Within rev-vdW-DF2, an ordered monolayer of the phosphonic acid C6H6F9O3P (R-PO(OH)2 → RPO3H* + H*, R = 1H,1H,2H,2H-perfluorohexyl, H* on a surface anion) on clean rutile SnO$_2$(110) slab (1-molecule cell, 2.33 molecules/nm²) (remark: sensitive to the slab's thickness; protons moved, so the layer isn't quite the equation's product) is found to have a number of tail bonds in the gauche conformation of 0 per cell, a mean molecule–substrate bond count of 2 per molecule and an avg. bond length, adsorbate O to substrate Sn of 2.08 angstrom.

Within r2SCAN meta-GGA, heavily doped Ge (Fd-3m) with Zn substituting for 1.56% of the host atoms (6.8×10²⁰ cm⁻³) (periodic dopants in the neutral charge state, undoped r2SCAN lattice vectors, spin-orbit effects omitted, bottom of the conduction band taken at L) (remark: the same calculation in HSE06 missed its lab check; the band edge that is followed isn't the host's outermost in this method) is found to have a calculated change in E$_g$ with doping (host-like valence edge to host-like conduction edge) of -0.110 eV.